- CdSn5Se6 (space group Cmm2): HSE06 computed band-gap energy 0.0 eV
- MoGeSi (space group I4mm), biaxially strained by +2.4% in the (110) plane: LDA computed band-gap energy 0.0 eV